[G0W0@ωB97X-D3(BJ)//ωB97X-D3(BJ)] gaseous RuHF3, name: trifluorohydridoruthenium (remark: not checked against measurements; a ground state's spin is unsure): binding energy of occupied level 7 (counted from the highest, with levels of like energy grouped) = 17.3 eV, binding energy of occupied level 8 (counted from the highest, with levels of like energy grouped) = 36.5 eV
[TASK on r2SCAN geometries] MgZnO2 (Pmc21) with H on 1.56% of the O sites (6.6×10²⁰ cm⁻³), ordered alloy, periodic array of neutral dopants, site beside 2 Mg and 2 Zn, at the undoped r2SCAN lattice, site symmetry m, no spin-orbit coupling (remark: the same calculation in HSE06 missed its lab check; another form is close in energy, and other methods may prefer it): calculated change in the band gap on doping (between the host-like band edges) = 0.048 eV
[PBEsol on HSE06 geometries] wurtzite GaN in P63mc, hexagonal, Be_Ga-Mn_Ga, charge -1, spin 2, about Cs symmetry, nucleus: Ga with 4 N at 1.92 to 1.96 Å, 3.23 Å from the atom with the most spin, mean of 2 alike (remark: the isotropic part lacks core polarization): isotropic ⁶⁹Ga hyperfine coupling a = 13.4 MHz, axial ⁶⁹Ga hyperfine coupling b (A∥ = a + 2b) = 0.72 MHz
[PBEsol on HSE06 geometries] hafnium zirconium oxide (HfZrO4) in Pc, monoclinic, Si_Hf-Va_O, polar orthorhombic phase, Hf and Zr in alternate (001) planes, charge +1, spin 1/2, on the O site with 2 Hf and 2 Zr at a mean 2.19 Å, about C1 symmetry, nucleus: O with 2 Hf at 2.14 to 2.20 Å and 2 Zr at 2.15 to 2.26 Å, 2.2 Å from the atom with the most spin (remark: this charge is never the stable one): isotropic ¹⁷O hyperfine coupling a = -8.27 MHz, axial ¹⁷O hyperfine coupling b (A∥ = a + 2b) = -3.24 MHz, quadrupole coupling eQVzz/h of ¹⁷O = -1.19 MHz, net spin on the atom (in its Voronoi cell) = 0.055 electrons
[PBE0-D3(BJ)/SMD//B3LYP-D4] neutral aqueous hydrolysis of TiF3–OTi(OH)3 (a cluster mimicking TiO2) at the Ti–O bond, neat H₂O, hydrolytic route, 3 added explicit H₂O (remark: this method missed its lab check; the metal has fewer neighbors than in many solids, so may react far more easily than its film; the metal may hold too few waters; ωB97M-V's barriers on metals are below measured ones; forms with a further bridge, which can be much lower, were left out): Gibbs energy barrier at 25 °C (largest rise from the reactants or any minimum reached first) = 46.1 kJ/mol, log10 of the Eyring rate per bond in s⁻¹ (25 °C, in pure water) = 4.7
[HSE06 ΔSCF on r2SCAN+rVV10 geometries] AlN(0001) with 0.75 F per top-layer Al atom, surface Al atom (bonded to 3 N and F; 1.8 Å below the adsorbate-free surface's top heavy atom; one of 2 alike) beside intact adsorbed HBr, areal coverage of 1.00 per square nanometer (remark: its lab check passed, but had no case like this; the slab has an unscreened polarization field; the slab's own field lowers the top's lines by roughly 0.55 eV against the substrate's; at best metastable, as a reacted form is lower; a bond of the surface opens): core-level Al 2p3/2 binding-energy shift (relative to the substrate's own line) = 0.93 eV
[HISS] (V_N + 2H) defect near the interface of Al2O3 with the GaN(0001) substrate, depth 6.2 Å in the GaN, N-polar (000-1) face against Al2O3, interface 2 (remark: one site in one model; a metastable level in HSE06; the passivant doesn't stay bonded at the defect; the same calculation in HSE06 missed its lab check): transition level above valence band of GaN (+3/+2) = 2.13 eV
[r2SCAN + transition-state theory] interstitial hydrogen in amorphous indium gallium zinc oxide (In:Ga:Zn = 3:2:1), 174-atom cell, configuration 5 (remark: a learned potential made the glass; not checked against measurements): ratio of the proton's diffusivity to the deuteron's (at 100 °C) = 3.5, ratio of the proton's diffusivity to the deuteron's (at 200 °C) = 2.5
[optB88-vdW on rev-vdW-DF2 geometries] (111) face of bare platinum, ordered monolayer of the phosphonic acid C12H27O3P (R-PO(OH)2 → RPO3H* + ½ H2, R = dodecyl), molecules packed at 3.75 per nm², 1 to a cell (remark: not checked against measurements): reaction energy per molecule (from the uncoated surface and the gas, negative if favourable) = -2.28 eV
[vdW-DF2] MoF6 adsorption complex on clean Cu(100), adsorbed without dissociation, 0.99/nm²: shortest bond from adsorbate F to surface Cu = 2.12 Å
[HSE06 on r2SCAN geometries] amorphous Ga2O3, O atom (bonded to 2 Ga at 1.81 to 1.83 Å), defect-free, quenched sample 5 (remark: such values missed their lab check; a learned potential made the glass; the sign means little, as η is near 1): quadrupole coupling C_Q of ¹⁷O = 4.99 MHz
[optB88-vdW//rev-vdW-DF2] the reaction MoO2Cl2* → MoOCl2* + O* on Mo(321) precovered with 7.2 CH3 per nm², 1.11 nm² cell (remark: the same calculation in rev-vdW-DF2 missed its lab check on clean surfaces' barriers; the saddle has no imaginary mode on a rigid slab; the layer rearranges into a higher form than its reference, and a lower one may exist; the search may have missed a lower arrangement of the layer): energy of the transition state relative to the gas-phase reactant = -3.35 eV, energy of the transition state less that on the clean surface, both relative to the gas = 2.45 eV
[ωB97M-V/SMD//B3LYP-D4] F⁻-mediated splitting of Si(GeH3)(SiH3)(OH)-GeH3 (SiGe model cluster) at its Si–Ge bond under aqueous conditions, 3 additional explicit water molecules, 1 M etchant, associative mechanism (remark: this method missed its lab check; no saddle was found, so a constrained structure stands in for it): Gibbs energy of the second transition state relative to the separated reactants (Si-Ge breaks, 25 °C) = 38.7 kJ/mol
[optB88-vdW on rev-vdW-DF2 geometries] uncoated wurtzite-phase ZnO (10-10), ordered monolayer of the carboxylic acid C7H6O2 (R-COOH → RCOO* + H*, R = phenyl, H* on a surface anion), molecules packed at 3.98 per nm², 2 to a cell (remark: this kind of calculation missed its lab check; such changes were mostly too negative): change in work function on coating (the step in the vacuum level, with no band bending) = -0.78 eV
[harmonic transition-state theory on rev-vdW-DF2] the reaction SiH3Cl* → SiH2Cl* + H* on Si-terminated tetragonal MoSi2(112) precovered with 1.8 C6H6 per nm², 1.65 nm² cell (remark: this method missed its lab check on clean surfaces' barriers; an adsorbed state may be short-lived; DFT didn't follow the whole path): log10 of the backward rate constant in s⁻¹ (300 °C, per site at unit coverages) = 4.0
[DFT-r2SCAN] an O vacancy near the interface of ZrO2/SiO2 on Si(001), 2.3 Å into the amorphous SiO2 from interface 3, the second interface of SiO2 with ZrO2, at a site bonded to 2 Si (remark: one site in one model; one charge is only metastable; includes a wider rearrangement of the stack; not converged with the cell's size; the same calculation in HSE06 missed its lab check): transition level above valence band of Si (+2/0) = -0.39 eV
[LAK ΔSCF on r2SCAN geometries] indium zinc oxide (amorphous, 1 In per 1 Zn), Zn atom (with a share of the trapped electrons; neighbours O at 1.93, 1.98 and 2.05 Å; nearest metal In at 2.63 Å; 2.48 Å from the defect) at interstitial H (charge -1; as a hydroxyl; nearest metals Zn at 2.5 Å, Zn at 2.5 Å, In at 2.6 Å, In at 2.9 Å and In at 3.1 Å) (remark: not checked against measurements; a learned potential made the glass; it may ionize in a larger cell; metals trap two of the electrons, and in HSE06 such forms are almost never as stable as charge +1; includes a lasting rearrangement of the glass; without the cell's charged background, about 0.2 eV higher per unit of positive charge): core-level Zn 2p binding-energy shift (relative to its element's mean in the defect-free film) = -0.17 eV
[HSE06+rVV10 on r2SCAN+rVV10 geometries] one V atom on a free-standing trigonal-prismatic (1H) WSe2 monolayer with two adjacent Se top-bottom pairs missing, as-landed position, N_sheet = 77 with PBC: highest filled level relative to the vacuum (on the atom's side) = -5.27 eV, lowest empty level relative to the vacuum (on the atom's side) = -4.20 eV
[DD-PBE0] N_O in amorphous Ga-Zn oxide (Ga:Zn = 1:1), O site, originally CN = 3 with r(O–Ga) = 1.85, 1.89 Å and r(O–Zn) = 1.97 Å (remark: a learned potential made the glass; not checked against measurements, and a related check on crystals missed; one site in one model; includes a lasting rearrangement of the glass): transition level below conduction band (+1/-1) = 2.18 eV, transition level above valence band (+1/-1) = 1.92 eV
[B3LYP-D4/C-PCM] intermediate in the aqueous cleavage of the In-O bond of In(OH)2(H2O)-OIn(OH)2(H2O) (a cluster model of In2O3) by H2O2 (keeping its O-O bond), 3 further explicit waters, etchant at 1 mol/L, a path on which the metal first binds the new group; at this point: with the bond whole and a new group other than water on the metal: In-O distance (bond to the leaving group) = 2.198 Å
[DFT-r2SCAN] cubic AlAs, Be_Al, lowest formation energy configuration for each q (remark: not checked against measurements): relaxation volume (charge -1, Fermi level at the valence band top) = -10.7 Å³, relaxation volume (charge -1, Fermi level at the conduction band bottom) = -7.5 Å³, slope of the formation energy with tensile biaxial strain in the (001) plane (charge -1, Fermi level at the valence band top) = 53 meV/%, slope of the formation energy with tensile strain under uniaxial stress along [110] (charge -1, Fermi level at the valence band top) = 26 meV/%
[ωB97X-D3(BJ)] the transition state of the gas-phase protolysis NiCp(NO) + HI → NiI(NO) + CpH, singlet path (remark: spin-contaminated): H-C distance (forming bond) = 1.65 Å, H-C Mayer bond order (forming bond) = 0.24
[DFT-HSE06] diamond cubic Si in Fd-3m, In on Si's site, net spin 1 μB at charge 0 and 0 μB at charge -1 (remark: depends on the cell's size; from an extrapolated curve; such values missed their lab check): relaxation energy (charge 0, from the geometry of charge -1) = 0.03 eV, Huang Rhys factor (charge 0, from the geometry of charge -1) = 1.4
[RPBE] diffusion of the interstitial B along the Σ5 (310)[001] symmetric tilt grain boundary in CsCl-type NiAl (remark: not checked against measurements): segregation energy from the same defect in bulk NiAl (negative if bound) = -3.10 eV
[DFT-HSE06] alpha-Al2O3 in R-3c, rhombohedral, C_Al-Ca_Al, charge +1, spin 1/2, about C1 symmetry, nucleus: Ca with 6 O at 2.08 to 2.34 Å, part of the defect, 2.08 Å from the atom with the most spin (remark: a lower, rearranged state exists; the isotropic part lacks core polarization): isotropic ⁴³Ca hyperfine coupling a = -17.6 MHz, axial ⁴³Ca hyperfine coupling b (A∥ = a + 2b) = -4.39 MHz
[DD-RSH-CAM] rhombohedral AlLaO3, Au_La (remark: a charge may not be stable): lowest stable charge = -4 e
[DD-PBE0 on HSE06 geometries] cubic Y2O3, Ge_Y-Va_O, defect charge -2, S = 1/2, Y position (6 × O, d_avg = 2.28 Å), ~C1 point symmetry: net spin on all the Ge atoms = 0.62 electrons, net spin on all the O atoms = 0.23 electrons, net spin on all the Y atoms = 0.14 electrons
[harmonic transition-state theory on optB88-vdW//rev-vdW-DF2] reaction Ru(dmbd)(CO)3* → Ru(dmbd)(CO)2* + CO* on Ru(0001) precovered with 3.8 CO per nm², 1.59 nm² cell, dmbd: 2,3-dimethylbutadiene (remark: the same calculation in rev-vdW-DF2 missed its lab check on clean surfaces' barriers; may be too fast, as any rise to the separated fragments isn't counted): log10 of the reaction probability per collision from the gas (300 °C, if the layer doesn't block it) = 0.0
[DFT-r2SCAN] SiO2 in P41212, tetragonal, cleavage along the (101) plane, α-cristobalite structure, cut between atomic planes 0.43 Å apart, with O outermost on both sides (remark: not checked against measurements; may depend on the slab's thickness; the slab may have begun to change phase, so it may depend on the thickness; the clean faces are a reconstruction, which may need heat to form): relaxed work of separation (both faces together, in the 1×1 cell) = 1.769 J/m²
[rev-vdW-DF2 with HSE06 band edges] ferroelectric TaLiO3 in R3c, rhombohedral, Fe_Ta, Δμ_i = 0 for all elements, relative to the elemental phases (remark: not checked against measurements): formation energy with Fermi level in mid gap = 7.14 eV, most stable charge with Fermi level in mid gap = -2 e
[HSE06 on r2SCAN geometries] amorphous 4:1:1 indium-gallium-zinc oxide, O atom (bonded to 2 In, 1 Ga and 1 Zn; 3.89 Å from the defect) at an O vacancy (charge +2; the missing O was bonded to 2 In, 1 Ga and 1 Zn; nearest metals Zn at 2.2 Å, Ga at 2.3 Å, In at 2.5 Å, In at 2.5 Å and Ga at 3.2 Å) (remark: such values missed their lab check; a learned potential made the glass; includes a lasting rearrangement of the glass): quadrupole coupling C_Q of ¹⁷O = -1.97 MHz
[r2SCAN+rVV10] gallium aluminum antimonide (GaAlSb2) in P-4m2, tetragonal, Be_Ga, ordered alloy: Bader charge of the Be atom (defect charge -1) = 1.48 e